Simulation summary

1. vacant N site near the boundary between Al₂SiO₅ and GaN(0001), 6.1 Å into GaN from interface 2, N-face GaN (0001̄) / Al₂SiO₅, 4-fold Ga coordination: HISS (remark: one site in one model; the same calculation in HSE06 missed its lab check) (+1/-1) charge transition level above the VBM of GaN 3.89 eV
2. bixbyite In₂O₃, complex of substitutional N on the O site and substitutional Sn on the In site (NO–SnIn), ground-state configuration in each charge state: HSE (remark: the supercell may bias an open shell's anisotropy; not checked against measurements) lowest (most negative or least positive) strain derivative of the formation energy among defect orientations, (001) biaxial tension, charge state +1, Fermi level at the valence band maximum -21 meV/%, maximum dE_f/dε over defect orientations for biaxial tensile strain in the (001) plane, q = +1, EF at the VBM 26 meV/%, strain sensitivity of the defect formation energy under [110] uniaxial tensile stress, signed minimum over orientations (q = +1, Fermi level at VBM) -13 meV/%, maximum strain derivative of the defect formation energy over orientations, uniaxial tension along [110], charge state +1, Fermi level at the VBM 19 meV/%
3. In-Ga-Zn oxide (amorphous, 1:3:2 metal atomic ratio), O atom (bonded to 1 In, 1 Ga and 1 Zn at 1.83 to 2.17 Å), pristine structure from quench run 6: r2SCAN with semicore states (remark: such values missed their lab check; a learned potential made the glass) nuclear quadrupole coupling constant C_Q of ¹⁷O 5.34 MHz
4. gas-phase abstraction Mo((CH3)3CN)2Cl2 + H → Mo((CH3)3CN)2Cl + HCl: ωB97X-D3(BJ) 298 K reaction entropy at 1 bar 55.5 J/(mol K), zero-point energy correction to the reaction enthalpy 12.3 kJ mol⁻¹
5. O1 Zn1, substitutional Pd on the Zn site (PdZn), charge state +1, 3 unpaired electrons: r²SCAN off-center displacement of Pd 0.04 Å
6. rock-salt PbSe [No. 225], substitutional Gd on the Pb site (GdPb): HSE r_min(Gd–Se), charge state q = +1 2.93 Å, off-center displacement of Gd (charge state +1) 0.01 Å
7. the reaction AlH3(N(CH3)3)* → AlH2(N(CH3)3)* + H* on Al-terminated θ-CuAl2(001) precovered with 6.2 I per nm², 1.46 nm² cell: harmonic transition-state theory on RPBE//rev-vdW-DF2 (remark: any barrier to entering the layer is left out; may be too fast, as any rise to the separated fragments isn't counted) log10 of the reactive sticking probability at 300 °C, assuming no blocking by the layer -14.1
8. bare Si(111), with adatoms and rest atoms (2×2), etch step NF3(g) → F (on 1 Si) + NF2 (on 1 Si) (NF3 breaking its N-F bond), 1.54 nm² cell: transition-state theory on HSE06-D3(BJ)//r2SCAN+rVV10 (remark: not checked against measurements) log10 of the pseudo-first-order rate constant in s⁻¹ per free site, from the gas at 1 Torr and 25 °C -4.4, log10 of the pseudo-first-order rate constant in s⁻¹ per free site, from the gas at 1 Torr and 250 °C -1.4, log10 of the pseudo-first-order rate constant in s⁻¹ per free site, from the gas at 1 Torr and 600 °C 0.4, log10 of the rate coefficient in s⁻¹ for crossing the activation barrier from the adsorbed state, 25 °C 3.4, log10 of the rate coefficient in s⁻¹ for crossing the activation barrier from the adsorbed state, 250 °C 7.1
9. Si–H bond-breaking reaction of the model silicon cluster Si(SiH₃)₃-H with OH⁻ in water, microsolvated by 4 extra waters, 1 mol/L etchant, associative route: DLPNO-CCSD(T)/CBS//B3LYP-D4 plus ωB97M-V/SMD solvation (remark: this method missed its lab check) Gibbs free energy of association of the separated reactants into the reactant complex at 25 °C 30.6 kJ mol⁻¹, Gibbs free energy of the first transition state (Si-O bond formation) relative to the separated reactants at 25 °C 59.2 kJ mol⁻¹, ΔG(separated reactants → intermediate adduct) at 25 °C 46.1 kJ mol⁻¹, ΔG(TS2, Si–H cleavage + H transfer) vs. separated reactants at 25 °C 88.9 kJ mol⁻¹, G_rel of the product complex (25 °C, reference: infinitely separated reactants) -51.6 kJ mol⁻¹
10. amorphous oxide of Ga and Zn in the atomic ratio 1:1, Zn atom (bonded to 4 O; 3.13 Å from the defect) at an O vacancy holding one H (charge +1; as H on metal; the missing O was bonded to 2 Ga and 1 Zn; nearest metals Ga at 1.6 Å, Ga at 2.0 Å, Zn at 2.5 Å, Zn at 3.1 Å and Zn at 3.3 Å): r²SCAN (remark: such values missed their lab check; a learned potential made the glass) ⁶⁷Zn NMR quadrupolar coupling parameter C_Q 23.4 MHz, quadrupolar asymmetry 0.15
11. gas-phase protolysis Ru(Me-amd)2(CO)2 + CH3OH → Ru(Me-amd)(CH3O)(CO)2 + HMe-amd, HMe-amd: N,N'-dimethylacetamidine, Me-amd: N,N'-dimethylacetamidinate: PBE0-D3(BJ)//ωB97X-D3(BJ) (ωB97X-V for some structures) (remark: the same calculation in ωB97M-V missed its lab check on transition metals' reaction enthalpies) H(products) − H(reactants) at 298 K 109.6 kJ mol⁻¹
12. hexagonal InN (P63mc) with Ge substituting for 6.25% of the In atoms (2.0×10²¹ cm⁻³), periodic neutral impurities, r2SCAN lattice of the undoped host, spin-orbit coupling neglected: HSE06 on r2SCAN geometries (remark: this method missed its lab check) εF − εv 2.540 eV, blue shift of the absorption edge 2.160 eV, optical (conductivity) effective mass of electrons 0.516 m_0, bare plasma frequency ωp 2.31 eV
13. monoclinic ZrO2 [P21/c], As on O's site, on the O site with 3 Zr neighbours at a mean 2.09 Å, net spin 0 μB at charge +7 and 1 μB at charge +6: HSE (remark: it has rearranged away from the named sites; one charge is never the lowest (negative U); an unsure charge correction; the carrier changes its orbital on the way; one vibration describes it poorly; from an extrapolated curve; such barriers missed their lab check, and real ones can be far lower) electron capture barrier Eb (classical, CCD, initial charge state q = +7) 0.13 eV
14. α-cristobalite SiO2(101) with 4.9 single silanols per nm², C atom (bonded to 2 H, C and Al; C-C 1.54 Å, C-Al 1.95 Å) of intact adsorbed AlEt2Cl, coverage 0.61 per nm²: HSE06 ΔSCF on r2SCAN+rVV10 geometries (remark: not checked against measurements) core-level C 1s binding-energy shift (relative to C bonded to 2 H, C and Al in gaseous AlEt2Cl) -1.14 eV
15. Mn_Co substitutional defect at the Σ9 (221)/[11̄0] symmetric tilt GB in fluorite CoSi₂, areal solute density 0.79 atoms/nm²: r²SCAN (remark: not checked against measurements; a lower, rearranged form isn't counted) lowest segregation energy relative to the same kind of site in bulk CoSi₂ (negative if bound) -0.58 eV
16. conversion of surface-bound CH₃CH₂OH to surface-bound CH₃CHOH and one H adatom on Ru(0001) with acac preadsorbed at an areal density of 2.5 nm⁻², 1.59 nm² cell, acac: acetylacetonate: harmonic transition-state theory on RPBE//rev-vdW-DF2 base-10 logarithm of the per-site reverse rate constant in s⁻¹ at 300 °C and unit coverages 6.0
17. ferroelectric orthorhombic HfO₂, substitutional Sc on the Hf site (ScHf), charge +1, spin 1, about C1 symmetry, nucleus: O with 3 Hf at 2.02 to 2.22 Å, 2.57 Å from the atom with the most spin: HSE (remark: a lower, rearranged state exists; the electron may be partly the host's own) ¹⁷O A-tensor eigenvalue of smallest magnitude 0.19 MHz, intermediate-magnitude principal value of the ¹⁷O hyperfine tensor 0.33 MHz, principal component of A(¹⁷O) with the largest absolute value -22.0 MHz, core-polarization contribution to the ¹⁷O isotropic hyperfine coupling constant 6.23 MHz
18. Zr on Al's site near the interface of amorphous ZrO2 on amorphous Al2O3, 0.8 Å into the amorphous Al2O3 from interface 1, at a site bonded to 5 O: HSE (remark: one site in one model) net magnetic moment (spin only) in charge state +1 0.00 Bohr magnetons, nearest-neighbor distance of the Zr atom, to O, charge state +1 1.966 Å, IAO charge on the zirconium atom (q = +1) 1.64 e
19. amorphous InGaZnO4, reaction Zn-O + HBr → Zn-Br + H-O of one molecule with one Zn-O bond, at one 2.05 Å bond picked for a low transition state, with the attacked Zn bonded to 4 O, and the leaving O to 2 Ga and 2 Zn at angles of 99°, 113° and 126° to the bond: r2SCAN+rVV10 (remark: this method missed its lab check on reaction energies; a learned potential made the glass; other bonds change too; the search is unsure in glasses with a metal; the molecule falls apart with no barrier) ΔEr with respect to the isolated gas molecule and the empty glass host (exothermic if < 0) -0.20 eV
20. SiH₃CH₃ adsorbed on Ni-precovered (15.6 nm⁻²) Si-terminated NiSi₂(111), periodic surface cell of 1.15 square nanometres: r2SCAN+rVV10//rev-vdW-DF2 (remark: the same calculation in rev-vdW-DF2 missed its lab check on clean surfaces; it binds differently on the clean surface) ΔE_ads relative to the clean surface (positive = weaker adsorption) -1.69 eV
21. sapphire (Al₂O₃), complex of substitutional Mg on the Al site and substitutional Y on the Al site (MgAl–YAl), ground-state configuration in each charge state: HSE (remark: not checked against measurements) (0/+1) CTL above the VBM 0.41 eV, pressure coefficient of the energy separation from the VBM up to the (+1/0) level -13 meV/GPa, rate of change with pressure of EC − ET for the (+1/0) level 64 meV/GPa
22. diamond(001)-2x1, H-covered except at the site, reaction C2H4(g) → C2H4* (addition to dangling bonds; one C atom bonds to each site) at the two atoms of one dimer (bare C and bare C), 1.01 nm² simulation cell: transition-state theory on r2SCAN+rVV10 (remark: this method missed its lab check on barriers) lg(r/s⁻¹) per free surface site, gas → TS, 1 Torr, 700 °C -5.4, lg(r/s⁻¹) per free surface site, gas → TS, 1 Torr, 900 °C -4.1, lg(r/s⁻¹) per free surface site, gas → TS, 1 Torr, 1100 °C -3.1
23. O interstitial near the amorphous HfO₂/amorphous SiO₂ interface, within amorphous HfO₂, 6.0 Å off interface 1, attached to 2 O in charge state q = +2, to 3 Hf in charge state q = -2: TASK (remark: one site in one model; shallow levels aren't counted; includes a wider rearrangement of the stack; the defect moves or rebonds away from this site; its depth differs with its charge) most stable defect charge state with the Fermi energy at the amorphous HfO₂ valence-band edge 2 e, stable charge state at the CBM of amorphous HfO₂ -2 e
24. Al1 Lu2 Ni2 [No. 71]: r2SCAN + spin-orbit coupling (remark: not checked against measurements) squared Drude plasma frequency (ħω_p)² along a 30.9 eV², square of the intraband plasma energy along the b axis 7.54 eV², (ħω_p,c)² 16.1 eV²
25. amorphous oxide of In and Ga in the atomic ratio 1:2, O atom (neighbours Ga at 1.82 Å (which has 4 O), Ga at 1.85 Å (4 O), In at 2.16 Å (6 O); 3.89 Å from the defect) at an O vacancy (charge +2; the missing O was bonded to 1 In and 2 Ga; nearest metals Ga at 2.1 Å, Ga at 2.2 Å, In at 2.9 Å, In at 3.3 Å and Ga at 3.4 Å): HSE06 ΔSCF on r2SCAN geometries (remark: not checked against measurements; a learned potential made the glass; without the cell's charged background, about 0.2 eV higher per unit of positive charge) core-electron binding energy shift ΔCEBE of O 1s from the O mean in the defect-free film 0.55 eV
26. N,N'-dimethylacetamidinate detachment from adsorbed Al(Me-amd)(C₂H₅) on aluminum-terminated NiAl(100), leaving Al(C₂H₅)* and Me-amd*, Me-amd: N,N'-dimethylacetamidinate: RPBE//rev-vdW-DF2 reaction barrier measured from the adsorbed reactant 0.51 eV
27. Ru interstitial in hydrogenated amorphous silicon carbonitride (a-SiCN:H, 21 at.% H), q = +2, average of the lowest-energy sites of the cells: r²SCAN (remark: the glass is a bond-switching model; charge or spin leaves the guest in some cells; the guest binds to a flaw of the glass in some cells) Bader effective charge of Ru, positive for electron loss 0.11 e
28. interstitial H near the interface of SiO2 on the polar faces of 4H-SiC (model 3), 2.0 Å into the amorphous SiO2 from interface 2, the C face, (000-1), of 4H-SiC against SiO2, bonded to 1 C at charge +1, bonded to 1 C at charge -1: r²SCAN (remark: one site in one model; a metastable level in HSE06; includes a wider rearrangement of the stack; its rebonding leaves an atom further out short of a bond; the H stays a proton, with its electrons on the stack's own atoms; its depth differs with its charge; the same calculation in HSE06 missed its lab check) (+1/0) charge transition level above the VBM of 4H-SiC 1.00 eV, (0/-1) charge transition level above the VBM of 4H-SiC 0.04 eV
29. gaseous Cr(CO)2, name: dicarbonylchromium: r2SCAN-D4//ωB97X-D3(BJ) (remark: a ground state's spin is unsure; this method's vertical and adiabatic electronic energies are in an impossible order, so at least one is poor) adiabatic electron affinity 0.78 eV
30. one Nb atom replacing one Si atom 2.7 Å under the Si-terminated (011) face of IrSi, unit cell with b < a < c: RPBE on rescaled rev-vdW-DF2 geometries (remark: the same calculation in rev-vdW-DF2 missed its lab check on pure metals; a whole plane shifted sideways, so it may depend on the slab's size; reference state: a whole plane shifted sideways, so it may depend on the slab's size) solute segregation energy (zero at the corresponding site 4.5 Å deep, negative where this site is more stable) -0.36 eV
31. an extra He atom in amorphous Ta36Si14N50, in one cell, at the highest saddle of the easiest endless path, with nearby atoms Si 1.85, N 1.93, N 2.03, Si 2.11, Ta 2.63, Ta 2.69 Å away, without zero-point energy: RPBE on rescaled r2SCAN geometries (remark: not checked against measurements; the glass itself settled at a site, which makes this unsure; a most stable site has a host atom moved to another place, and a lower one may have been missed; for H in metallic glasses such barriers are mostly above the measured ones; a learned potential made the glass) diffusion activation energy 1.78 eV
32. a Ga dangling bond (backed by three N) near the interface of SiO2 on the polar faces of Al0.25Ga0.75N, 0.6 Å into the Al0.25Ga0.75N from interface 1, the metal face, (0001), of Al0.25Ga0.75N against SiO2, total charge 0, reaction: among the atoms of Ga-Cl + H2O, a step that breaks Al-Cl and forms Al-O: RPBE + transition-state theory with a kT/h prefactor (remark: one path at one site in one model; a more direct path may be much lower; may include a change elsewhere in the stack; the reactants have a lower arrangement; not checked against measurements) log10(forward rate / 1 s⁻¹) at 125 °C 7.2, log10(forward rate / 1 s⁻¹) at 400 °C 9.8